compound & space group & theory & modulus of rigidity [GPa] & elastic modulus (E) [GPa] \\
\hline
monoclinic SnSiSe3 & C2/m, monoclinic & r²SCAN+rVV10 & 15 & 37 \\